First-principles data

r2SCAN predicts that Ba2CaPtO6 in Fm-3m has a highest nuclear quadrupole resonance frequency of oxygen of 1.70 MHz.